Within transition-state theory on r2SCAN+rVV10, the reaction MoCl5 → MoCl4* + Cl* at a full inhibitor layer of bis(dimethylamino)dimethylsilane (bound by SiMe2(NMe2)2 + H* → SiC4H12N* + C2H7N; 1.7 per nm²) on a-HfO₂ with a surface OH coverage of 6.7 per nm² (surface cell area 1.19 nm², p = 10 Pa) (remark: not checked against measurements; a higher saddle may lie on the way; a surface atom is drawn up, over an unknown barrier; an unconfirmed saddle; one patch of a glass that a learned potential made; with estimated vibrations) is found to have a log10(k_rev/s⁻¹) at 400 °C of -0.2.
Within HSE, self-trapped holes (a peroxide at charge +2) in amorphous InGaZnO4 (Fermi level at the conduction band minimum, against the perfect film) (remark: a learned potential made the glass; not checked against measurements, and a related check on crystals missed) is found to have a standard deviation over sites at the top of the valence band of the formation energy (charge +2) of 0.34 eV.
the product complex (PC) for the ligand exchange Al(C₂H₅)₃(g) + AlH₃(g) → AlH(C₂H₅)₂(g) + AlH₂(C₂H₅)(g) (S = 0) was studied in ωB97M-V//ωB97X-D3(BJ) (remark: not checked against measurements), where its enthalpy relative to the separated reactants at 298 K equals -138.6 kJ mol⁻¹.
Within r2SCAN ΔSCF, an In atom (with a share of the trapped electrons; neighbours O at 2.18, 2.25, 2.25 and 2.26 Å; nearest metal In at 3.08 Å; 1.91 Å from the defect) at an O vacancy holding one H (charge -1; as H on metal; the missing O was bonded to 3 In; nearest metals In at 1.8 Å, In at 1.9 Å, In at 2.2 Å, In at 3.5 Å and In at 3.5 Å) in amorphous In₂O₃ (a-In₂O₃) (remark: not checked against measurements; a learned potential made the glass; it may ionize in a larger cell; metals trap two of the electrons, and in HSE06 such forms are almost never as stable as charge +1; without the cell's charged background, about 0.2 eV higher per unit of positive charge) is found to have an EB(In 3d) − ⟨EB(In 3d, defect-free film)⟩ of -0.50 eV.
Within CCSD(T)//ωB97X-D3(BJ), gaseous AsEt (name: ethylarsenic) is found to have an AIE of 8.49 eV.
the aqueous conversion of [Zn(C2H4NO2)2(H2O)2] (octahedral, singlet, ligand bound by 2 amine N and 2 carboxyl O) to [Zn(C2H4NO2)2] (tetrahedral, singlet, ligand bound by 2 amine N and 2 carboxyl O) (balanced by liquid water; ligand, in any protonation state: glycinate) was studied in ωB97M-V/SMD//B3LYP-D4 with no outer waters (remark: not checked against measurements), where its ΔG°(25 °C) equals -3.3 kJ mol⁻¹.
Within ωB97M-V//ωB97X-D3(BJ), the breakup of free Pt(CO)₂(OH₂)⁻ (a cluster of weakly interacting fragments) into the Pt(CO)(OH₂)⁻ anion and neutral CO (remark: not checked against measurements) is found to have an energy of dissociation at 0 K of 1.63 eV.
Within GGA-PBEsol, a substitutional silicon impurity at the phosphorus site (Si_P) in InP (charge state -1) is found to have a separation between the silicon atom and each of its 4 nearest indium atoms of 2.54 Å and a Si–In bond-stretching stiffness for each of the 4 In atoms closest to Si of 7.2 eV/Å².
A surface Ru atom (bonded to 6 Al and 4 Ru, and to Cl of the adsorbate; 0.1 Å above the adsorbate-free surface's top heavy atom; one of 4 alike) beside intact adsorbed WCl6 on clean RuAl(110) (surface concentration Γ = 1.00 nm⁻²) was studied in RPBE ΔSCF on r2SCAN+rVV10 geometries (remark: its lab check passed, but had no case like this; its calibration, in a metal, may not carry over; at best metastable, as a reacted form is lower), where its Ru 3d5/2 XPS peak position on a Fermi-referenced binding-energy scale calibrated with one measured line equals 278.63 eV.
Within rev-vdW-DF2, Co(acac)3 adsorbed on Co/Si-terminated CoSi(100) (acac: acetylacetonate) is found to have a minimum adsorbate–surface C–Co distance of 2.06 Å, a minimum adsorbate–surface O–Si distance of 1.79 Å, a minimum adsorbate–surface O–Co distance of 2.03 Å, a longest carbon-carbon bond length in the adsorbate of 1.51 Å, a maximum Co-O bond length within the adsorbate of 1.94 Å and a maximum C-O bond length within the adsorbate of 1.44 Å.
near-interface Si dangling bond (back bonds: 2 Si, 1 O) in a Hf₀.₅Zr₀.₅O₂/SiO₂/Si(001) stack (0.6 Å into the Si from interface 1, the upper (001) face of Si against SiO2, total charge 0, reaction: Si• + H2 → Si-H + H) was studied in HISS (remark: one path at one site in one model; the released atom ends up bonded, not free; the same calculation in HSE06 missed its lab check), where its forward reaction barrier equals 1.01 eV, its ETS − EFS equals 0.86 eV and its ΔE_rxn equals 0.16 eV.
Within LAK + Boltzmann transport, hcp Ru(0001) roughened by 0.5 monolayer of its own atoms on random lattice sites and then with 7.9 O atoms per nm², deposited at random and annealed (2-sample average, 101 Å² lateral cell) (remark: the same calculation in r2SCAN missed its lab check) is found to have a diffusivity of surface scattering, 1 - p (0 if perfectly specular) of 0.832 and a surface-scattering contribution to the resistivity–thickness product per surface, thick-film limit of 5.96 μΩ cm nm.
Within rev-vdW-DF2, atomic C adsorbed on Mo(110) precovered with 7.1 CO per nm² (1.12 nm² cell) (remark: the layer rearranges into a higher form than its reference, and a lower one may exist) is found to have a sum of net atomic Bader charges over the adsorbate of -1.35 e, a change in work function due to adsorption of -0.21 eV and a highest harmonic wavenumber of the adsorbate of 812 cm⁻¹.
Within rev-vdW-DF2, the reaction AlH2(EtCp)* → AlH(EtCp)* + H* on Al/Co-terminated CoAl(110) is found to have a length of the breaking Al-H bond in the transition state of 2.45 Å, a magnitude of the TS imaginary frequency with the slab atoms held fixed of 379 cm⁻¹, a q_Bader(ads) at the TS of -0.68 e and a ΔZPE‡ (forward) of -0.04 eV.
Within r²SCAN, a substitutional gallium impurity at the zinc site next to a substitutional magnesium impurity at the zinc site (Ga_Zn–Mg_Zn) in ZnO (charge state +1) (remark: such values missed their lab check) is found to have an O 1s initial-state CLS (binding-energy scale, perfect-crystal reference) of one atom at a distance of 1.1 Å from the defect centre of 0.82 eV, an O 1s initial-state CLS (binding-energy scale, perfect-crystal reference) of one atom at a distance of 2.1 Å from the defect centre of 0.99 eV, an initial-state O 1s core-level shift (CLS) in binding energy vs. pristine bulk, mean over 2 atoms 2.5 Å from the defect centre of 0.14 eV, an initial-state O 1s core-level shift (CLS) in binding energy vs. pristine bulk, mean over 2 atoms 3.0 Å from the defect centre of 0.99 eV, an O 1s initial-state CLS (binding-energy scale, perfect-crystal reference) of one atom at a distance of 3.4 Å from the defect centre of 0.11 eV and an O 1s initial-state CLS (binding-energy scale, perfect-crystal reference) of one atom at a distance of 4.6 Å from the defect centre of 0.43 eV.
Ta_Ag at the (111) CTB in Ag in Fm3̄m, no. 225 was studied in r²SCAN (remark: this method missed its lab check), where its Δγ per 1% of sites (dilute random solution estimate) equals 1.9 mJ/m².
gaseous PI3 (name: phosphorus triiodide) was studied in ωB97X-D3(BJ), where its harmonic frequency ω_1 (of 6 modes, lowest first) equals 82 cm⁻¹, its harmonic frequency ω_2 (of 6 modes, lowest first) equals 82 cm⁻¹, its harmonic frequency ω_3 (of 6 modes, lowest first) equals 118 cm⁻¹, its harmonic frequency ω_4 (of 6 modes, lowest first) equals 349 cm⁻¹, its harmonic frequency ω_5 (of 6 modes, lowest first) equals 383 cm⁻¹ and its harmonic frequency ω_6 (of 6 modes, lowest first) equals 383 cm⁻¹.
Oxygen diffusing interstitially in TaC in Fm3̄m, no. 225 was studied in PBEsol on rescaled r2SCAN geometries (remark: not checked against measurements), where its migration energy for three-dimensional diffusion excluding zero-point energy equals 0.87 eV and its 3D diffusion barrier with r2SCAN zero-point correction equals 0.83 eV.
Within RPBE on rescaled rev-vdW-DF2 geometries, a substitutional molybdenum impurity on a host site 2.2 Å below the stepped (211) face of rhodium (remark: the same calculation in rev-vdW-DF2 missed its lab check on pure metals) is found to have an E_f(Mo_Rh) with respect to solid Mo and Rh of -1.14 eV and a segregation energy ΔE_seg referenced to a like site 4.5 Å beneath the surface (negative values favour this site) of -0.32 eV.
gaseous BH2(PH3)⁺ (singlet, cation of: dihydrido(phosphine)boron) was studied in ωB97X-D3(BJ), where its charge on the B atom from Hirshfeld population analysis (HPA) equals 0.28 e, its partial charge (Hirshfeld) per terminal H on the central B equals 0.00 e and its Hirshfeld (stockholder) charge on the phosphane ligand equals 0.72 e.
Within ωB97M-V//ωB97X-D3(BJ), gaseous SiH(OH)3 (name: trihydroxysilane) (remark: not checked against measurements) is found to have an AIE of 10.63 eV.
Within scalar-relativistic r2SCAN, a system of two uncharged Sn atoms in free space (lowest state found, referenced to the free atoms) (remark: not checked against measurements) is found to have an interaction energy ΔE_int at 2.4 Å of -1.990 eV.
Within LC-ωPBE-D3(BJ)/SMD//B3LYP-D4 with no outer waters, the aqueous conversion of [Cu(CH2N5)2(H2O)3] (square pyramidal, doublet, ligand bound by 2 ring N) to [Cu(CH2N5)2(H2O)2] (square planar, doublet, ligand bound by 2 ring N) (balanced by liquid water; ligand, in any protonation state: 5-aminotetrazolate) (remark: not checked against measurements) is found to have a ΔG°(25 °C) of 4.5 kJ mol⁻¹.
WF6 adsorbed on a free monolayer of WSe2 (coverage 0.66 per nm², intact) was studied in r2SCAN+rVV10 (remark: the gap nearly closes, so it's sensitive to the cell and method), where its adsorbate charge state from Bader charge analysis (net charge, electron gain negative) equals -0.06 e and its change in vacuum level on adsorption equals 0.03 eV.